DFT results

According to r2SCAN + spin-orbit coupling, conduction-band electrons in monoclinic palladium bromide (PdBr2) [C2/c] (remark: The undoped crystal's own electrons and holes change the coefficient by 10 μV/K or more up to 10¹⁹ per cm³ at 900 K, and the second set's often at heavier doping and lower temperature too. Those values hang on the gap, and on giving electrons and holes the same relaxation time. r2SCAN usually makes a gap too narrow. HSE06 gives these bands a gap of 1.84 eV) has a peak τ-scaled power factor σS²/τ at room temperature under the constraint abs(S) ≥ 100 μV K⁻¹ of 10 ×10¹⁰ W/(m K² s).
According to r2SCAN meta-GGA, monoclinic calcium tantalum oxide (Ca2Ta2O7) [C2/m] (300 K) has a frequency at 50% cumulative lattice thermal conductivity of 46 cm^-1 and a frequency at 90% cumulative lattice thermal conductivity of 210 cm^-1.
At the r2SCAN meta-GGA level, monoclinic B4TeO8 [C2/c] (300 K) shows a lattice heat conductivity of 9.7 W/m·K, an isotopically pure lattice thermal conductivity of 9.9 W/m·K, a lattice thermal conductivity of a polycrystal with 100 nm grains of 6.3 W/m·K, a lattice thermal diffusivity α_L of 3.9 mm²/s, a C_V/V of 2.49 MJ/(m³ K) and a heat-capacity-weighted mean anharmonic linewidth relative to frequency (%) of 1.0.
According to r2SCAN meta-GGA, TiMoC2 [R3m] has an rms vibrational amplitude of titanium along a single axis at T = 0 K of 0.035 angstrom, an rms vibrational amplitude of molybdenum along a single axis at T = 0 K of 0.027 angstrom and an rms vibrational amplitude of carbon along a single axis at T = 0 K of 0.049 angstrom.
At the r2SCAN meta-GGA level, Ca3Si8P14 [P21/c] shows a total (electronic + ionic) dielectric constant of 13.8.
At the r2SCAN+rVV10 and r2SCAN level, orthorhombic gallium chloride (GaCl2) [Pnna] shows a strongest infrared line wavenumber of 357 cm^-1, an integrated molar absorption coefficient of the strongest IR band of 104 km/mol, a total IR intensity of 511 km/mol and a highest polar longitudinal optical phonon frequency of 394 cm^-1.
According to r2SCAN meta-GGA, Bi4Ti3O12 [I4/mmm] (remark: has imaginary modes) has a most imaginary phonon frequency of -229 cm^-1, a phonon cutoff frequency of 894 cm^-1 and a highest LO phonon frequency at Γ of 834 cm^-1.
According to r2SCAN meta-GGA, ZnS [P3m1] (at 600 K) has a frequency at 50% cumulative lattice thermal conductivity of 60 cm^-1 and a frequency at 90% cumulative lattice thermal conductivity of 117 cm^-1.
According to r2SCAN + spin-orbit coupling, hole-type charge carriers in triclinic Na2S2O8 [P-1] (remark: The holes are so heavy that they may hop rather than move in bands, which the calculation assumes) has a S (600 K, doping 1e+18 cm⁻³) of 822 μV/K, a S (600 K, doping 1e+19 cm⁻³) of 623 μV/K, a S (600 K, doping 1e+20 cm⁻³) of 425 μV/K and a S (600 K, doping 1e+21 cm⁻³) of 224 μV/K.
At the r2SCAN meta-GGA level, monoclinic ZrSrSi2O7 [C2] shows an electron Fröhlich coupling constant of 6.28, a Fröhlich α (holes) of 6.67 and an average LO phonon energy of 63 meV.
At the r2SCAN+U level, orthorhombic calcium molybdenum oxide (CaMo2O4) [Pmmn] (remark: without LO-TO splitting) shows a highest optical phonon frequency at Γ of 611 cm^-1.
According to r2SCAN + spin-orbit coupling, rhombohedral ordered Mg0.8Hg0.2S [R3m] has an electrical conductivity per relaxation time σ/τ of the undoped material at 900 K of 0.00015 ×10¹⁸ per Ω m s.
According to HSE06 + spin-orbit coupling, conduction-band electrons in orthorhombic thallium lead iodide (TlPbI3) [Cmcm] has a peak τ-scaled power factor σS²/τ at room temperature under the constraint abs(S) ≥ 100 μV K⁻¹ of 2.4 ×10¹⁰ W/(m K² s), a peak τ-scaled power factor σS²/τ at 600 K under the constraint abs(S) ≥ 100 μV K⁻¹ of 6.4 ×10¹⁰ W/(m K² s) and a peak τ-scaled power factor σS²/τ at 900 K under the constraint abs(S) ≥ 100 μV K⁻¹ of 18 ×10¹⁰ W/(m K² s).
According to r2SCAN meta-GGA, cubic Al3Na4Ge3O12I [P-43n] has an average on-site force constant of Na of 50 N/m, an average on-site force constant of Al of 466 N/m, an average on-site force constant of Ge of 637 N/m, an average on-site force constant of O of 302 N/m and an average on-site force constant of I of 30 N/m.
According to r2SCAN+rVV10, rhombohedral platinum selenide (PtSe2) [R-3m] (300 K) has a 50% thermal conductivity accumulation frequency at 100 nm grain size of 77 cm^-1 and a 90% thermal conductivity accumulation frequency at 100 nm grain size of 136 cm^-1.
At the r2SCAN+U level, huntite-type YFe3B4O12 [R32] (remark: has imaginary modes; without LO-TO splitting) shows a highest optical phonon frequency at Γ of 1293 cm^-1.
At the r2SCAN+U level, Cr4OF11 [C2] (at 600 K) shows an intragrain lattice thermal conductivity along a for a grain size of 100 nm of 6.3 W/m·K, a b-axis κ_ph within one 100 nm crystallite of 5.0 W/m·K and a lattice contribution to the thermal conductivity along c within one grain of size 100 nm of 4.5 W/m·K.
According to HSE06 + spin-orbit coupling, hole-type charge carriers in orthorhombic strontium scandium aluminum oxide (Sr2ScAlO5) [Ima2] has a peak relaxation-time-normalized power factor at room temperature of 13 ×10¹⁰ W/(m K² s), a peak relaxation-time-normalized power factor at 600 K of 30 ×10¹⁰ W/(m K² s) and a peak relaxation-time-normalized power factor at 900 K of 41 ×10¹⁰ W/(m K² s).
At the r2SCAN meta-GGA level, monoclinic iron arsenide (FeAs4) [C2/m] shows a DOS-weighted average phonon frequency ω_av of 207 cm^-1, a Debye characteristic temperature from the first moment of the phonon spectrum of 397 K, a largest frequency gap in the phonon band structure of 0 cm^-1, a phonon zero-point energy E_ZP of 38.5 meV per atom and a constant-volume specific heat (Cv, 298 K) of 0.321 kJ/(kg K).
According to HSE06 + spin-orbit coupling, hole-type charge carriers in orthorhombic Ca2BN2F [Pnma] has a S (900 K, doping 1e+18 cm⁻³) of 662 μV/K, a S (900 K, doping 1e+19 cm⁻³) of 464 μV/K, a S (900 K, doping 1e+20 cm⁻³) of 269 μV/K and a S (900 K, doping 1e+21 cm⁻³) of 98 μV/K.
At the r2SCAN meta-GGA level, SrSc2F8 [C2/m] shows a vibrational free energy at 50 K of 53 meV per atom, a vibrational free energy at 100 K of 51 meV per atom, a vibrational free energy at 200 K of 41 meV per atom, a vibrational free energy at 298 K of 23 meV per atom, a vibrational free energy at 600 K of -73 meV per atom and a vibrational free energy at 1000 K of -258 meV per atom.
At the r2SCAN+rVV10 level, monoclinic vanadium oxide (V2O5) [C2/m] (600 K) shows a third-order anharmonic force in classically sampled thermal configurations as a percent of the harmonic force of 22, a 100 × τ_4ph⁻¹/τ_total⁻¹ for heat-carrying modes of 19 and a Wigner coherence term as a percentage of total κ_L of 14.
At the HSE06 + spin-orbit coupling level, conduction-band electrons in trigonal Na2GeTeO6 [P-31c] shows a S (600 K, doping 1e+18 cm⁻³) of -487 μV/K, a S (600 K, doping 1e+19 cm⁻³) of -292 μV/K and a S (600 K, doping 1e+20 cm⁻³) of -121 μV/K.
According to r2SCAN meta-GGA, orthorhombic lanthanum palladium silicide (La3Pd4Si4) [Immm] has a ħω_p,a of 4.0 eV, a ħω_p,b of 3.7 eV and a plasma energy along the c axis of 2.8 eV.